Calculated properties

compound, case, method, remark, result
reaction H2* → 2 H* on Al-terminated RuAl(100) precovered with 3.7 N(CH3)2 per nm², slab area 1.07 × 10⁻¹⁴ cm² per cell, rev-vdW-DF2, this method missed its lab check on clean surfaces' barriers; the layer has a lower arrangement that the search missed; counts from the reactant's rearranged layer, reverse Ea relative to isolated adsorbed products 1.31 eV; energy of the activated complex relative to the reactant in the gas phase 0.86 eV; difference in gas-referenced transition-state energy between the covered and clean surfaces (covered − clean) 0.06 eV
"SiH2I2* → SiH2I* + I* step on PtSi(011) with Si termination, axes b < a < c, and 17.7 Pt per nm² preadsorbed", slab area 1.58 × 10⁻¹⁴ cm² per cell, RPBE//rev-vdW-DF2, the surface itself rearranges; an adsorbed state may be short-lived; the saddle is mainly another motion than the bond's breaking; further bonds break past the saddle, reverse Ea relative to isolated adsorbed products 1.83 eV
the reaction AlH(CH3)2* → AlH(CH3)* + CH3* on Al/Ir-terminated IrAl(110) precovered with 7.8 Cl per nm², 1.02 nm² cell, RPBE//rev-vdW-DF2, "the layer rearranges into a higher form than its reference, and a lower one may exist; the saddle has no imaginary mode on a rigid slab; the surface itself rearranges; the barrier may be too low, as DFT didn't follow the whole path", reverse Ea relative to isolated adsorbed products 1.07 eV
the reaction Si3H8* → SiH3SiH2* + SiH3* on Ni/Si-terminated NiSi(111) precovered with 1.7 CH2CHCH2 per nm², 1.16 nm² cell, RPBE//rev-vdW-DF2, getting through the layer probably has a higher barrier; the saddle is mainly another motion than the bond's breaking, reverse Ea relative to isolated adsorbed products 1.98 eV; energy of the activated complex relative to the reactant in the gas phase 1.03 eV; difference in gas-referenced transition-state energy between the covered and clean surfaces (covered − clean) -0.11 eV
reaction CH3C(C)C(C)CH3* → 2 CH3CC* on Ru/Si-terminated CsCl-type RuSi(110) precovered with 14.4 Si per nm², slab area 0.97 × 10⁻¹⁴ cm² per cell, rev-vdW-DF2, "this method missed its lab check on clean surfaces' barriers; the surface itself rearranges; the barrier may be too low, as DFT didn't follow the whole path", reverse Ea relative to isolated adsorbed products 2.15 eV; difference in gas-referenced transition-state energy between the covered and clean surfaces (covered − clean) 1.29 eV
reaction Al(CH3)3* → Al(CH3)2* + CH3* on Al-terminated γ-TiAl(110) precovered with 17.5 F per nm², slab area 1.37 × 10⁻¹⁴ cm² per cell, rev-vdW-DF2, "this method missed its lab check on clean surfaces' barriers; the surface itself rearranges; the layer rearranges into a lower form than its reference; the layer has a lower arrangement that the search missed; the barrier may be too high, as the path starts above the reactants' lowest state; the search may have missed a lower arrangement of the layer; may include a further rebuilding of the surface", reverse Ea relative to isolated adsorbed products 1.90 eV
"OH_ads → H_ads + O_ads on O-precovered Rh(111), with 9.9 × 10^14 O atoms/cm² already on the surface", slab area 1.01 × 10⁻¹⁴ cm² per cell, RPBE//rev-vdW-DF2, "the layer rearranges into a higher form than its reference, and a lower one may exist; the search may have missed a lower arrangement of the layer", reverse Ea relative to isolated adsorbed products 0.78 eV
the reaction SiH3Cl* → SiH3* + Cl* on Si-terminated tetragonal WSi2(112) precovered with 12.9 O per nm², 1.24 nm² cell, RPBE//rev-vdW-DF2, the surface itself rearranges; may include a further rebuilding of the surface, reverse Ea relative to isolated adsorbed products 2.08 eV; energy of the activated complex relative to the reactant in the gas phase 2.10 eV
"dissociation of adsorbed Ni(CH2CHCH2)2 into adsorbed Ni(CH2CHCH2)(CH2CCH2) and adsorbed H on Ni-terminated δ-Ni2Si(100), axes ordered b < a < c, at a SiCl precoverage of 8.6 nm⁻²", slab area 1.05 × 10⁻¹⁴ cm² per cell, rev-vdW-DF2, "this method missed its lab check on clean surfaces' barriers; the surface itself rearranges; the layer rearranges into a lower form than its reference; an adsorbed state may be short-lived; the layer has a lower arrangement that the search missed; the layer rearranges into a higher form than its reference, and a lower one may exist; the barrier may be too low, as DFT didn't follow the whole path", reverse Ea relative to isolated adsorbed products 3.17 eV
reaction Si2H6* → 2 SiH3* on Ru(10-15) precovered with 2.4 Me-amd per nm², "1.69 nm² cell, Me-amd: N,N'-dimethylacetamidinate", RPBE//rev-vdW-DF2, "an adsorbed state may be short-lived; the barrier may be far too high, as the path may not begin at the reactant's lowest pose; only an estimate, as no saddle converged", reverse Ea relative to isolated adsorbed products 1.59 eV
reaction SiH3Cl* → SiH3* + Cl* on Si-terminated MnP-type RhSi(011) (axes b < a < c) precovered with 8.8 Cl per nm², slab area 1.58 × 10⁻¹⁴ cm² per cell, RPBE//rev-vdW-DF2, -, reverse Ea relative to isolated adsorbed products 1.71 eV; energy of the activated complex relative to the reactant in the gas phase 2.88 eV
the reaction Al(CH3)3* → Al(CH3)2* + CH3* on Al/Sc-terminated Al3Sc(111) precovered with 2.5 Me-amd per nm², "2.03 nm² cell, Me-amd: N,N'-dimethylacetamidinate", optB88-vdW//rev-vdW-DF2, "the same calculation in rev-vdW-DF2 missed its lab check on clean surfaces' barriers; the barrier may be too high, as the path starts above the reactants' lowest state; the surface itself rearranges; the layer rearranges into a higher form than its reference, and a lower one may exist", reverse Ea relative to isolated adsorbed products 0.82 eV; energy of the activated complex relative to the reactant in the gas phase -0.53 eV
Cl loss from MoCl5* to give MoCl4* and Cl* on the Si-terminated (112) facet of tetragonal-phase MoSi2 already carrying 19.4 Mo adatoms per nm², slab area 1.24 × 10⁻¹⁴ cm² per cell, r2SCAN+rVV10//rev-vdW-DF2, the same calculation in rev-vdW-DF2 missed its lab check on clean surfaces' barriers; an adsorbed state may be short-lived; it may split as it lands; the surface itself rearranges; the layer rearranges into a lower form than its reference; the saddle has no imaginary mode on a rigid slab; further bonds break past the saddle, reverse Ea relative to isolated adsorbed products 2.21 eV
Si3H8* dissociation to SiH3SiHSiH3* + H* on the (10-12) face of Si-terminated TaSi2 carrying 3.9 N(CH3)2 per nm², slab area 1.53 × 10⁻¹⁴ cm² per cell, optB88-vdW//rev-vdW-DF2, "the same calculation in rev-vdW-DF2 missed its lab check on clean surfaces' barriers; the surface itself rearranges; the layer rearranges into a higher form than its reference, and a lower one may exist; an adsorbed state may be short-lived; the saddle has no imaginary mode on a rigid slab; the saddle is mainly another motion than the bond's breaking", reverse Ea relative to isolated adsorbed products 1.43 eV
decomposition of SiH3Cl* to SiH3* + Cl* over Co/Si-terminated CoSi(100) in the presence of coadsorbed CH2CHCH2 (3.4 nm⁻²), slab area 1.17 × 10⁻¹⁴ cm² per cell, optB88-vdW//rev-vdW-DF2, "the same calculation in rev-vdW-DF2 missed its lab check on clean surfaces' barriers; the layer rearranges into a higher form than its reference, and a lower one may exist", reverse Ea relative to isolated adsorbed products 0.92 eV; energy of the activated complex relative to the reactant in the gas phase -0.19 eV; difference in gas-referenced transition-state energy between the covered and clean surfaces (covered − clean) 0.92 eV
H2O2* → OOH* + H* on Ir(111) with 2.5 Me-amd per nm², "1.61 nm² cell, Me-amd: N,N'-dimethylacetamidinate", optB88-vdW//rev-vdW-DF2, the same calculation in rev-vdW-DF2 missed its lab check on clean surfaces' barriers; an adsorbed state may be short-lived, reverse Ea relative to isolated adsorbed products 0.58 eV